Computed values

* a free-standing (001) film of 6 cation layers cut from polar orthorhombic (Pca21) HfO2, polar axis c, 1×2 cell, with 2 × (OH⁻ added on the positive face and H⁺ added on the negative face), doped with 1 Be for Hf and 1 O vacancy per 52 Å² cell, dopants in the outermost cation layer at the polarization's negative face: one-shot HSE06 on r2SCAN+rVV10 orbitals and geometries (remark: the same calculation in r2SCAN+rVV10 missed its lab check; includes a lasting rearrangement of the host; the doped film is only metastable with the dopants in the middle) segregation energy from the film's middle (negative if favorable) -2.024 eV per Be